DFT results

| formula | symmetry | system | measured | functional | remark | result |
|---|---|---|---|---|---|---|
| MnLi3Zn4 | P4/mmm | - | - | MACE-MPA-0 (machine-learned potential) | - | heat of formation -0.11 eV/atom |
| C10H8Br2Fe | P21 | at 2 GPa | - | SCAN+rVV10 | - | theoretical VBM–CBM gap 3.13 eV |
| tetragonal Mn₂NiGe | P4/mmm, #123 | - | - | PBEsol | - | E_MCA/V (easy axis positive) 2.130 MJ/m³; orbital part of the moment on the most strongly magnetic element 0.016 Bohr magnetons; ν (Hill average) 0.279; longitudinal wave velocity of the polycrystalline aggregate 5.832 km s⁻¹; v_t (polycrystal) 3.228 km s⁻¹; Debye temperature derived from elastic moduli 471.4 K |
| rhombohedral Co₄PtRh₃ | R3m, #160 | - | - | r2SCAN | - | lattice parameter a 2.643 angstrom; lattice constant c 50.76 angstrom; ρ 12.00 g/cc; average nearest-neighbor distance 2.527 angstrom; shortest bond length from Pt to its first coordination sphere 2.643 angstrom; largest Pt–ligand distance in the first coordination shell 2.838 angstrom |
| trigonal BaCrPO₆ | P312, #149 | - | - | r2SCAN | - | electron effective mass 2.20 m₀ |
| cubic TiV₂Cr | Fm3̄m, #225 | - | - | HSE06 | - | theoretical VBM–CBM gap 0.00 eV |
| monoclinic MgZnSSe | Pm, #6 | -0.8% (001) biaxial strain | - | evGW0@r2SCAN | - | theoretical VBM–CBM gap 3.78 eV |
| Zr3TiC2Sn2 | P3m1 | - | - | LDA | - | electronic DOS in a window of about ±0.2 eV centered on the Fermi energy 0.433 states/eV per atom |
| gamma-Si3N4 | Fd-3m | - | a = 7.8 Å (γ, powder, X-ray diffraction), density 4.012 g/cm³ (γ (cubic spinel), polycrystal) | HSE06 | - | lattice parameter a 7.708 angstrom; ρ 4.070 g/cc; average nearest-neighbor distance 1.798 angstrom; shortest bond length from N to its first coordination sphere 1.768 angstrom; largest N–ligand distance in the first coordination shell 1.871 angstrom |
| trigonal ordered BaI₁.₅Br₀.₅ | P3̄m1, #164 | - | - | PBEsol | doubtful: the cell is unstable against strain in DFT | elastic tensor component C11 21.28 GPa; elastic tensor component C12 61.46 GPa; elastic tensor component C13 12.30 GPa; elastic tensor component C33 22.92 GPa; elastic tensor component C44 8.65 GPa |
| trigonal HgInTeI | P3m1, #156 | biaxially strained by +1.6% in the (0001) plane, cell otherwise fixed | - | HSE06+D3 | - | theoretical VBM–CBM gap 1.20 eV |
| triclinic C₁₀H₆F₆N₂O₂ | P1̄, #2 | - | - | TASK | doubtful | directionally averaged hole effective mass (harmonic mean) 7.998 m₀ |
| monoclinic Cs₂KRbSe₆ | Cm, #8 | - | - | PBEsol | - | volume 33.4 Å³/atom |
| Hf7P3 | P63mc | - | - | rev-vdW-DF2 | - | electronic DOS in a window of about ±0.4 eV centered on the Fermi energy 0.775 states/eV per atom |
| orthorhombic CrNi₅ | Cmmm, #65 | - | - | r2SCAN+rVV10 | - | electronic DOS in a window of about ±0.2 eV centered on the Fermi energy 1.023 states/eV per atom; spin polarization ratio near the Fermi energy 1.84 %; maximum local spin moment 2.343 Bohr magnetons |
| CaAg2PbSSe3 | P1 | at 0.5 GPa | - | HSE06 | - | electronic DOS in a window of about ±0.2 eV centered on the Fermi energy 0.357 states/eV per atom |
| cubic TiAl₃N₄ | Pm3̄m, #221 | at the lattice parameters of Al₃InN₄ | - | LDA (VWN) | - | total magnetic moment per atom 0.00 Bohr magnetons per atom |
| cubic Cr₇Ge | Pm3̄, #200 | - | - | HSE06 | - | electronic DOS in a window of about ±0.2 eV centered on the Fermi energy 0.436 states/eV per atom; arithmetic mean of the Voigt and Reuss shear moduli 113.5 GPa; Hill-averaged Young's modulus 299.1 GPa; elastic tensor component C11 556.9 GPa; elastic tensor component C12 130.4 GPa; elastic tensor component C44 72.34 GPa |
| tetragonal ordered Mg₀.₅Cd₀.₅S | P4/mmm, #123 | at 6 GPa | - | PBEsol | - | volume 17.6 Å³/atom |
| monoclinic CrWRh₁₀ | Cm, #8 | - | - | r2SCAN | doubtful: it includes the strain energy of another functional's geometry | heat of formation -0.07 eV/atom |
| tetragonal CrAl | P4/nmm, #129 | - | - | RPA@r2SCAN | - | heat of formation -0.15 eV/atom |
| GeSi3C3Sn | P3m1 | - | - | rMS-RPBEl | - | volume 14.2 Å³/atom |
| orthorhombic KLiNb₂O₆ | Amm2, #38 | - | - | LDA | doubtful: it includes the strain energy of another functional's geometry | heat of formation -2.84 eV/atom |
| tetragonal NbZn₂Ge | P4/mmm, #123 | - | - | RPA@r2SCAN | doubtful: it includes the strain energy of another functional's geometry | heat of formation -0.12 eV/atom |
| rhombohedral K₄PtP₂ | R3̄m, #166 | - | - | PBEsol | - | heat of formation -0.35 eV/atom |
| NiSnN2 | I-42d | - | - | MACE-MPA-0 (machine-learned potential) | - | elastic tensor component C44 37.11 GPa; ν (Hill average) 0.397; longitudinal wave velocity of the polycrystalline aggregate 4.596 km s⁻¹; v_t (polycrystal) 1.897 km s⁻¹; Debye temperature derived from elastic moduli 274.1 K |
| tetragonal Pd₂AgSn | P4/mmm, #123 | - | - | LDA | - | theoretical VBM–CBM gap 0.00 eV |
| triclinic C₁₂H₁₂Br₂Cl₂AuN₂ | P1̄, #2 | +2.4% uniaxial strain parallel to [100] | - | r2SCAN+D3(BJ) | - | volume 12.4 Å³/atom |
| cubic NaCaAs | F4̄3m, #216 | at the lattice parameters of NaCaP | - | PBEsol | - | optical absorption threshold at 10 per micron 2.085 eV; R at 589 nm 31.69 %; n(589 nm) 3.496; Im(ñ) at 589 nm 0.507; n(193 nm) 0.942; Im(ñ) at 193 nm 1.541 |
| monoclinic AgAlSe₂O₈ | C2/m, #12 | - | - | PBEsol | - | lowest q = 0 optical phonon frequency ν_opt (minus sign if imaginary) 37.70 cm^-1 |
| tetragonal LaIr₂SnSi | I4mm, #107 | - | - | LDA (VWN) | - | electronic DOS in a window of about ±0.2 eV centered on the Fermi energy 0.365 states/eV per atom |
| monoclinic WMoSSe₃ | Pm, #6 | +1.6% uniaxial strain parallel to [010] | - | GW (G₀W₀@PBE) | - | theoretical VBM–CBM gap 1.22 eV |